Calculated properties

Compound & Space group & System & Functional & Remark & Formation energy relative to the most stable W site in the extreme Ni-rich limit, where a native defect has zero formation energy [eV] \\
\hline
cubic nickel disilicide & No. 225 & W at the Si position (W_Si) & r²SCAN & not checked against measurements; the real crystal may never be dilute in its defects; only metastable, as the same atoms are lower as a pair & 0.95 \\